First-principles data

PBEsol run on tetragonal Cd2Zn3S4Se (space group I-4m2), (100) surface plane, 5.9-Å-thick slab finished: mean distance to the nearest neighbour = 2.348 Å, distance between the film's outermost nuclei = 4.304 Å, shortest distance between two atoms = 2.279 Å